Calculated properties

Task: estimate the BEEF-vdW result for PtAuCuIn (space group I-4m2).
Answer: density of states within about 0.4 eV of the Fermi level 0.312 states/eV per atom

Task: estimate the r2SCAN result for Bi substituting for Nb (site 2 of 2) in Hf3Zr2Nb2N7 (space group R3m) (25% Bi).
Answer: density of states within about 0.4 eV of the Fermi level 0.321 states/eV per atom

Q: What does PBEsol+U give for a neutral O interstitial defect in AlBaGa2Zn (space group I-4m2) (cell size N_atoms = 25)?
A: The density of states within about 0.4 eV of the Fermi level is 0.355 states/eV per atom.

Q: What does r2SCAN give for Sn substituting for Pd in Pd2In3 (space group P-3m1) (25% Sn)?
A: The density of states within about 0.4 eV of the Fermi level is 0.410 states/eV per atom.

Task: estimate the PBEsol result for N4V2Zr (space group Cmcm).
Answer: density of states within about 0.4 eV of the Fermi level 0.545 states/eV per atom

Task: estimate the HSE06 result for Sb substituting for Pb in Y2Au2Pb (space group P42/mnm) (1 in 8).
Answer: density of states within about 0.4 eV of the Fermi level 0.357 states/eV per atom

Task: estimate the r²SCAN-L result for Nb3Pt2Zr3 (space group R32).
Answer: density of states within about 0.4 eV of the Fermi level 0.807 states/eV per atom

Q: What does r²SCAN+D3(BJ) give for substitutional Se on the S site (site 1 of 2) in S2Te4Zr3 (space group P3m1) (12.5% Se substitution) (remark: doubtful: the k-mesh, or the interpolation on it, may be too coarse)?
A: The density of states within about 0.4 eV of the Fermi level is 0.194 states/eV per atom.

Task: estimate the PBEsol result for Si substituting for Al (6-fold site) in Cu2Al3 (space group P-3m1) (1 in 18).
Answer: density of states within about 0.4 eV of the Fermi level 0.281 states/eV per atom

Q: What does HSE06 give for Mn substituting for Si in A15 Mo3Si (space group Pm-3n) (1 in 8)?
A: The density of states within about 0.4 eV of the Fermi level is 0.395 states/eV per atom, the spin polarisation near the Fermi level is 0.34 %, the net spin moment of the cell is 4.062 μB and the largest spin moment on one atom is 3.969 μB.

Task: estimate the r2SCAN result for a neutral P vacancy (next to 2 Ga and 2 In) in In3GaP2Sb2 (space group Pm) (32-atom cell).
Answer: density of states within about 0.4 eV of the Fermi level 0.176 states/eV per atom

Q: What does r2SCAN give for CuIn2Bi2 (space group C2/c)?
A: The density of states within about 0.4 eV of the Fermi level is 0.379 states/eV per atom.

Task: estimate the r2SCAN result for substitutional Cu on the Ni site (next to 1 Ge and 11 Ni) in GeNi8 (space group I4/mmm) (1 out of 24).
Answer: density of states within about 0.4 eV of the Fermi level 1.027 states/eV per atom, spin polarisation near the Fermi level -57.80 %, net spin moment of the cell 11.06 μB and largest spin moment on one atom 0.594 μB

Task: estimate the PBEsol result for Rh6TaTi9 (space group Cm) (dopants on mutually distant sites).
Answer: density of states within about 0.4 eV of the Fermi level 0.878 states/eV per atom and interaction energy of the pair (negative for attraction) -0.598 eV

Q: What does BEEF-vdW give for substitutional As on the P site in Mo3P (space group C2) (1 out of 8)?
A: The density of states within about 0.4 eV of the Fermi level is 0.724 states/eV per atom.

Q: What does SOGGA give for Fe2Si4Zr3 (space group C2/m)?
A: The density of states within about 0.4 eV of the Fermi level is 0.566 states/eV per atom.

Q: What does HSE06 give for Ag2Au10La (space group P-1)?
A: The density of states within about 0.4 eV of the Fermi level is 0.254 states/eV per atom.

Task: estimate the r²SCAN+SOC result for V2W5C2N5 (space group P3m1).
Answer: density of states within about 0.4 eV of the Fermi level 0.317 states/eV per atom

Task: estimate the WC result for a neutral Y vacancy in YAuSi (space group P63mc) (24-atom cell).
Answer: density of states within about 0.4 eV of the Fermi level 0.462 states/eV per atom

Q: What does r2SCAN give for Mg6Sc6Ti2Zr (space group Fmmm)?
A: The density of states within about 0.4 eV of the Fermi level is 0.833 states/eV per atom and the energy of mixing from Mg2Sc2Zr and Mg2Sc2Ti in the I4/mmm structure is 4.020 meV/atom.

Task: estimate the HSEsol result for Cs2F5NbORb (space group I4mm) (remark: doubtful: a missing or small moment may come from starting with too little spin, or none).
Answer: density of states within about 0.4 eV of the Fermi level 0.279 states/eV per atom

Task: estimate the HSE06 result for substitutional P on the Ge site (site 1 of 3) in C5Ge3Si8 (space group Cm) (1 out of 6).
Answer: density of states within about 0.4 eV of the Fermi level 0.095 states/eV per atom

Task: estimate the rev-vdW-DF2 result for Au6In3Sb2 (space group P2_1/c).
Answer: density of states within about 0.4 eV of the Fermi level 0.335 states/eV per atom

Task: estimate the r2SCAN result for the neutral Al vacancy (next to 6 Al and 6 Cu) in Al3Cu3Pt (space group R3m) (cell size N_atoms = 28).
Answer: density of states within about 0.4 eV of the Fermi level 0.356 states/eV per atom